DFT results

the reaction Rh(C2H4)2Cp(g) + AlI3(g) + 1/2 H2(g) → RhAl(s) + CpH(g) + 2 C2H4(g) + 3/2 I2(g) by r2SCAN+rVV10//rev-vdW-DF2 (remark: this method missed its lab check, putting depositions too far uphill) → ZPE-uncorrected reaction energy (electronic energies only) 1.15 eV, thermodynamic driving force as ΔG of reaction at 200 °C, each gas at 1 bar -0.26 eV, thermodynamic driving force as ΔG of reaction at 300 °C, each gas at 1 bar -0.55 eV, thermodynamic driving force as ΔG of reaction at 400 °C, each gas at 1 bar -0.82 eV
low-density a-InGaZnO4 model with ρ = 5.53 g·cm⁻³, Ga atom (bonded to 4 O; 3.69 Å from the defect) at an O vacancy holding one H (charge +1; as H on metal; the missing O was bonded to 3 In and 1 Zn; nearest metals In at 1.8 Å, In at 2.5 Å, In at 2.8 Å, In at 2.9 Å and Zn at 3.0 Å) by r2SCAN (remark: such values missed their lab check; a learned potential made the glass) → nuclear quadrupole coupling constant C_Q of ⁷¹Ga 23.4 MHz, η_Q 0.70
Σ51 (551)[1-10] symmetric tilt grain boundary in rock-salt TiC by LAK + Landauer transport (remark: the same calculation in r2SCAN missed its lab check on pure metals' clean boundaries) → specific resistance 8.62 fΩ m², mean reflection coefficient for electrons 73.8 %, Landauer–Büttiker conductance per unit area 0.08554 ×10¹⁵ S/m²
the gas-phase dissociative electron attachment e⁻ + ZrCl3(OAc) → ZrCl2(OAc) + Cl⁻ by ωB97M-V//ωB97X-D3(BJ) (remark: not checked against measurements) → thermodynamic threshold (T = 0 K) 1.10 eV
β-Si3N4, antisite N on the Si sublattice (N_{Si}), spin state with total moment 1 μB for defect charge 0 and 0 μB for defect charge -1, metastable form of the defect at charge -1 by DD-r2SCAN + one-dimensional multiphonon theory with HSE06 coupling (remark: from an extrapolated curve; other routes probably dominate; depends on where the coupling is taken; such values missed their lab check badly, and real capture can be far faster) → σ_p(T = 300 K) for direct multiphonon capture of a hole at a defect of charge -1 1.7e-22 cm²
Si–N bond rupture upon HCl attack on the silicon nitride model compound Si(OH)3-N(SiH3)2 in aqueous media, reactants plus 3 explicit H2O, preformed etchant complex conc. 1 M, direct non-adduct route by ωB97M-V/SMD//B3LYP-D4 (remark: this method missed its lab check; the change with temperature is unreliable; ωB97M-V's Si-N barriers are far below those from measured etch rates) → overall free-energy barrier ΔG‡ (80 °C, largest climb from the reactants or any earlier minimum) 64.0 kJ mol⁻¹, log10 of the pseudo-first-order Eyring rate constant per bond in s⁻¹ at 80 °C and 1 mol/L preassociated etchant 3.4
gas-phase reaction Zr(N(CH3)2)4 + cyclo[NHSiH2NHSiH2] → Zr(NHSiH2NHSiH2N(CH3)2)(N(CH3)2)3, second reactant: a molecular model of a silazane ring of two Si; surface modeled: silicon nitride by ωB97M-V//ωB97X-D3(BJ) → Eckart-barrier tunneling enhancement factor at the highest saddle point at 100 °C 1, Eckart-barrier tunneling enhancement factor at the highest saddle point at 200 °C 1, Eckart-barrier tunneling enhancement factor at the highest saddle point at 300 °C 1, Eckart-barrier tunneling enhancement factor at the highest saddle point at 400 °C 1
near-interfacial nitrogen vacancy in the Al2O3/Al0.25Ga0.75N(0001) system, Al0.25Ga0.75N side of interface 1, 1.5 Å in, Ga face (0001) against Al2O3, bonded to 1 Al + 3 Ga by TASK (remark: one site in one model; shallow levels aren't counted; the defect moves or rebonds away from this site) → charge state with minimum formation energy at the Al0.25Ga0.75N VBM 3 e, stable charge state at the CBM of Al0.25Ga0.75N -1 e
gas-phase oxidative addition Ir(C2H4)(acac) + H2 → IrH2(C2H4)(acac), acac: acetylacetonate by ωB97X-D3(BJ) → atomic charge of Ir in the first reactant from Hirshfeld population analysis 0.18 e, length of the reacting H–H bond in the second reactant 0.76 Å, second-reactant H–H Mayer bond order for the bond that reacts 1.00
free pair of neutral vanadium and selenium atoms, for the lowest-energy unrestricted determinant found by scalar-relativistic r2SCAN → S² expectation value at an internuclear distance of 0.6 Å 0.75, S² expectation value at an internuclear distance of 0.7 Å 0.75, S² expectation value at an internuclear distance of 0.8 Å 0.75, S² expectation value at an internuclear distance of 0.9 Å 0.75, S² expectation value at an internuclear distance of 1 Å 3.76, S² expectation value at an internuclear distance of 1.1 Å 8.76
aqueous equilibrium [TiF6]²⁻ + F⁻ ⇌ [TiF7]³⁻ by r2SCAN-D4/SMD//B3LYP-D4 with no outer waters (remark: the same calculation in ωB97M-V/SMD missed its lab check; the method's mean absolute error on like measurements is 8.8 log units) → log K for binding at 25 °C -15.8
hexagonal TaSi2 (P6_222), randomly distributed Si vacancies, c = 5.8/100 per lattice site, or 9% relative to Si sites only by PBEsol → shortest Ta–Ta distance 3.10 Å, shortest Ta–Si distance 2.54 Å, shortest Si–Si distance 2.45 Å
borosilicate glass with four B to 15 Si (modelled as Si30B8O72), reaction B-O + H2O → B-OH + H-O of one molecule with one B-O bond, at one 1.36 Å bond picked as typical, with the attacked B bonded to 3 O, and the leaving O to 1 B and 1 Si at an angle of 125° to the bond by r2SCAN+rVV10 (remark: barely checked against measurements; the glass is a bond-switching model; probably about 0.2 eV too low, to judge by coupled cluster on molecules) → E(TS) − E(free molecule) − E(empty glass) 0.67 eV, E_act with respect to the molecule's most favorable state next to the bond 1.11 eV
trigonal La2O3 (P-3m1), A-type structure, in shear on (0001) along [-12-10], other stresses relaxed by PBEsol (remark: the indices depend on the axes' setting, which may be turned 180° about c from the usual one) → true shear stress at a shear strain of 21% 4.95 GPa, true shear stress at a shear strain of 24.5% 4.86 GPa
free pair of neutral aluminum and rubidium atoms, energies in the center-of-mass system, collision at zero impact parameter, lowest state found by scalar-relativistic r2SCAN (remark: not checked against measurements) → classical turning point at 1000 eV 0.501 Å, classical turning point at 3000 eV 0.3267 Å
atomic I adsorbed on Al-terminated θ-CuAl2(001) by optB88-vdW//rev-vdW-DF2 (remark: the same calculation in rev-vdW-DF2 missed its lab check on binding energies) → Gibbs adsorption energy within the harmonic approximation at 200 °C and 10 Pa -1.85 eV, Gibbs adsorption energy within the harmonic approximation at 300 °C and 10 Pa -1.65 eV, Gibbs adsorption energy within the harmonic approximation at 400 °C and 10 Pa -1.45 eV